According to PBEsol ΔSCF on r2SCAN+rVV10 geometries, a C atom (bonded to 3 H and C; one of 6 alike) of intact adsorbed Ga(iPr)3 on α-cristobalite SiO2(101) with 4.9 single silanols per nm² (coverage 0.61 per nm²) (remark: its lab check passed, but had no case like this) has a binding energy Eb of the carbon 1s level with respect to the vacuum level of the surface without adsorbates (calibrated to one measured line) of 289.36 eV.

At the PBEsol ΔSCF on r2SCAN+rVV10 geometries level, a C atom (bonded to 2 H and 2 C) of intact adsorbed EtCOOH on Ir(111)-(2×2)-O (θ = 1/4, fcc sites) (at a coverage of 0.98/nm²) (remark: its lab check passed, but had no case like this; at best metastable, as a reacted form is lower; the hole is probably overscreened in this small cell) shows a C 1s core-level binding energy (CLBE, Fermi-level reference, aligned to one measured peak) of 285.36 eV.

At the PBEsol ΔSCF on r2SCAN geometries level, a pair made of Si incorporated on the Ge sublattice and F incorporated on the O sublattice (SiGe–FO) in alpha-quartz GeO₂ (charge +1, atom: O with 1 Si at 1.62 Å and 1 Ge at 1.74 Å, 1.6 Å from the defect) (remark: such values missed their lab check) shows a binding-energy shift of the O 1s photoemission peak from its position in the defect-free material of 0.63 eV.

At the HSE06 hybrid DFT level, Bi incorporated on the B sublattice (BiB) in Al₇BN₈ (Cm) (chemically ordered alloy) (remark: spin-orbit coupling matters here, and is left out; the host's gap may be too narrow) shows an E(2+/+) - E_VBM of 1.46 eV, an E_CBM - E(2+/+) of 3.59 eV, an E(+/0) - E_VBM of 1.92 eV, an E_CBM - E(+/0) of 3.12 eV, an E(0/2-) - E_VBM of 4.09 eV and an E_CBM - E(0/2-) of 0.95 eV.